Formula	Space group	Method	Remark	Minimum optical phonon frequency ω_min at the Γ point (imaginary modes negative) [cm-1]
Ni₄PtSi₃	R3, No. 146	MACE-MPA-0 (machine-learned potential)	-	57.96
CdMgSe₂	P3m1, No. 156	LDA	doubtful	35.63